Computed values

Formula & Symmetry & Functional & Remark & Maximum zone-center phonon frequency (no LO-TO splitting) [cm⁻¹] \\
\hline
KBaSb & #216 & DFT-PBEsol & without LO-TO splitting & 117 \\
Au$_{3}$CuIn$_{2}$Sn$_{6}$ & #164 & PET-MAD-S 1.6 (machine-learned potential) & without LO-TO splitting & 157 \\